Calculated properties

| crystal | symmetry | observed | method | static dielectric constant |
|---|---|---|---|---|
| Mg(IO₃)₂·H₂O | P2₁/c, no. 14 | - | r2SCAN0 | 7 |
| Mo1 O6 Sc2 | P321, no. 150 | - | r2SCANh | 40 |
| Nb2 O6 Sc1 | P4₂/mnm, no. 136 | - | PBEsol+U | 44 |
| double perovskite Ba2NiMoO6 | Fm-3m | - | r2SCAN+U, with HSE06's ε∞ | 21 |
| Ga7 Li2 | Cm, no. 8 | - | r2SCAN meta-GGA | 30 |
| S2 Si1 | P2₁/c, no. 14 | - | r2SCAN+rVV10 | 6 |
| Ag2 Cu1 Ta1 Te4 | P-42m, no. 111 | - | HSEsol | 7 |
| Gd2W3O12 | Pbcn | - | r2SCAN, with HSE06's ε∞ | 6 |
| Fe9 O24 Ti7 | P1, no. 1 | - | r2SCAN+U+rVV10, with HSE06's ε∞ | 22 |
| Na2Ca3I8 | C2/m | - | HSE06 hybrid DFT | 6 |
| Bi1 O6 V1 Zn2 | P-1, no. 2 | - | r2SCAN meta-GGA | 15 |
| Bi17W3O34 | P1 | - | r2SCAN+U+rVV10, with HSE06's ε∞ | 30 |
| Sr2La2O5 | Cmce | - | HSE06 hybrid DFT | 32 |
| Ca1 Ga4 O7 | C2/c, no. 15 | - | r2SCAN0 | 9 |
| Ag2 Al2 Se1 Te3 | C2, no. 5 | - | HSEsol | 9 |
| Mo1 O6 Sr3 | Cmc2₁, no. 36 | - | r2SCAN meta-GGA | 8 |
| K2Si2S5 | C2/c | - | r2SCAN+rVV10 | 7 |
| Fe4 Ni1 O8 Zn1 | F-43m, no. 216 | Ni0.5Zn0.5Fe2O4 (alloy, Fd-3m): static permittivity = 10.6 (ceramic, microwave frequency) | r2SCAN+U, with HSE06's ε∞ | 16 |
| Ba3Ga4O9 | P-1 | - | PBE0 | 10 |
| Ge1 O4 Zr1 | I4₁/a, no. 88 | - | r2SCAN meta-GGA | 17 |
| Li1 Mo2 O4 | Imma, no. 74 | - | r2SCAN+U, with HSE06's ε∞ | 15 |
| Ba3 Cd1 O9 Ta2 | P-3m1, no. 164 | - | r2SCAN meta-GGA | 45 |
| Cr2 Fe5 Li5 O12 | C2, no. 5 | - | r2SCAN+U, with HSE06's ε∞ | 20 |
| O6 Sn1 Zr2 | P-31m, no. 162 | - | B3LYP | 24 |
| K2 Mg2 O7 Si2 | P-31m, no. 162 | - | r2SCAN meta-GGA | 8 |
| CaLa2SnO6 | R-3 | - | r2SCANh | 27 |
| Al7 B1 N8 | Cm, no. 8 | - | r2SCAN meta-GGA | 9 |
| Zn2PN3 | Cmc21 | - | HSEsol | 10 |
| brunogeierite (Fe₂GeO₄) | - | - | r2SCAN+U, with PBEsol+U's ε∞ | 11 |
| chalcopyrite AgAlTe₂ | - | - | r2SCAN meta-GGA | 9 |
| Mg1 O10 V4 | Amm2, no. 38 | - | r2SCAN+U, with HSE06's ε∞ | 11 |
| As2 O8 Zn3 | P2₁/c, no. 14 | - | HSE06 hybrid DFT | 12 |